DFT results

an extra Y atom in amorphous W36Si14N50, relaxed from the largest voids, mean over sites by RPBE on r²SCAN geometries (remark: the same calculation in r2SCAN missed its lab check; a learned potential made the glass; some hops don't start from their lowest state; single hops understate the barrier to diffusion) -> lowest barrier for a single hop 1.56 eV
an extra K atom in amorphous Ta50N32O18, relaxed from the largest voids, mean over sites by RPBE on r²SCAN geometries (remark: the same calculation in r2SCAN missed its lab check; a learned potential made the glass; some hops end in hardly any well; the glass settled further at some sites; other atoms move most in some hops; single hops understate the barrier to diffusion) -> lowest barrier for a single hop 1.78 eV, saddle-point solution energy of the lowest-barrier hop vs. bulk K 2.78 eV
amorphous Ni₆₀Nb₄₀ with one added Be atom, relaxation started from the biggest holes in the network, averaged over sites by PBEsol on r²SCAN geometries (remark: the same calculation in r2SCAN missed its lab check; a learned potential made the glass; other atoms move most in some hops; single hops understate the barrier to diffusion) -> lowest barrier for a single hop 1.12 eV
amorphous Ni₅₅W₄₅ with one added B atom, relaxation started from the biggest holes in the network, averaged over sites by PBEsol on r²SCAN geometries (remark: the same calculation in r2SCAN missed its lab check; a learned potential made the glass; single hops understate the barrier to diffusion) -> lowest barrier for a single hop 1.36 eV
amorphous MoN with one added Be atom, relaxation started from the biggest holes in the network, averaged over sites by RPBE on r²SCAN geometries (remark: the same calculation in r2SCAN missed its lab check; a learned potential made the glass; single hops understate the barrier to diffusion) -> lowest barrier for a single hop 0.74 eV
amorphous Ru₅₀Zr₅₀ with one added La atom, relaxation started from the biggest holes in the network, averaged over sites by PBEsol on r²SCAN geometries (remark: the same calculation in r2SCAN missed its lab check; a learned potential made the glass; single hops understate the barrier to diffusion) -> lowest barrier for a single hop 1.41 eV
amorphous Ta₇₅Si₂₅ with one added K atom, relaxation started from the biggest holes in the network, averaged over sites by DFT-r2SCAN (remark: this method missed its lab check; a learned potential made the glass; single hops understate the barrier to diffusion) -> lowest barrier for a single hop 1.68 eV, saddle-point solution energy of the lowest-barrier hop vs. bulk K 7.99 eV
amorphous Ni₅₅W₄₅ with one added Au atom, relaxation started from the biggest holes in the network, averaged over sites by RPBE on r²SCAN geometries (remark: the same calculation in r2SCAN missed its lab check; a learned potential made the glass; other atoms move most in some hops; single hops understate the barrier to diffusion) -> lowest barrier for a single hop 1.96 eV
an extra Na atom in amorphous Mo2C, relaxed from the largest voids, mean over sites by PBEsol on r²SCAN geometries (remark: the same calculation in r2SCAN missed its lab check; a learned potential made the glass; a lower path may be missing; other atoms move most in some hops; single hops understate the barrier to diffusion) -> lowest barrier for a single hop 2.06 eV, saddle-point solution energy of the lowest-barrier hop vs. bulk Na 5.06 eV